Simulation summary

compound; symmetry; system; theory; remark; result
CaB3C3; R3m, no. 160; neutral missing B atom (v_B), 28-site supercell, all Δμ = 0 relative to the elemental phases; DFT (PBEsol); -; defect formation energy 1.13 eV
RuIrO4; P-421m, no. 113; neutral antisite Ru on the Ir sublattice (Ru_Ir), 24-site supercell; r2SCAN meta-GGA; -; density of states within about 0.4 eV of the Fermi level 0.474 states/eV per atom
MgSnP2; I-42d; (110) surface, 6.3 Å film; HSE06@PBE; -; theoretical band gap 1.30 eV
HfSn2SSe5; Cm, no. 8; 2D sheet, number of layers: 1; rev-vdW-DF2; -; electron affinity 5.77 eV
2H-WS2; -; 2D sheet, 2-layer stack; rev-vdW-DF2; -; mean electron mass 0.61 electron masses
ordered Sc0.25In0.25Al0.5N; R-3m, no. 166; -; PET-MAD-S 1.6+D3(BJ) (machine-learned potential); without LO-TO splitting; top optical phonon 757 cm⁻¹
(10-10) CoNi surface; R-3m, no. 166; 4.2 Å thick film; DFT (PBEsol); -; work function 4.79 eV
(11-20) PdNiSi4 surface; R-3m, no. 166; 5.9 Å thick film; DFT (PBEsol); -; surface energy 1.28 J/m²
(100) SrZnPF surface; P4/nmm, no. 129; 6.1 Å thick film; PBE0@PBE; -; theoretical smallest direct gap 2.341 eV
CsRbMnHgF6; F-43m, no. 216; -; DFT (PBEsol); -; energy of formation -2.37 eV per atom
Ba3SrMo4O16; P1; N substituting for O (site 16 of 16), 1 in 32; DFT (PBEsol); -; substitution energy 5.19 eV
(11-20) In3PSb2 surface; P3m1, no. 156; 4.5 Å thick film; DFT (PBE); doubtful: it includes the strain energy of another functional's geometry; surface energy 0.32 J/m²